Computed values

PBEsol predicts that a neutral missing Cs atom in AsCsMn (P4/nmm) (cell size N_atoms = 24) (remark: doubtful: this method may have relaxed the cell to another structure than the given one) has a near-Fermi-level density of states (DOS, window half-width ≈ 0.4 eV) of 0.595 states/eV per atom.
HSE06 predicts that Y3Ag3Si2Ge (P31m) has a near-Fermi-level density of states (DOS, window half-width ≈ 0.4 eV) of 0.108 states/eV per atom.
r²SCAN predicts that TlI3 (Pnma) has a mean atomic volume of 41.8 Å³/atom.
PBEsol predicts that ordered HgS0.5Se0.5 (R3m) has a mean atomic volume of 27.2 Å³/atom.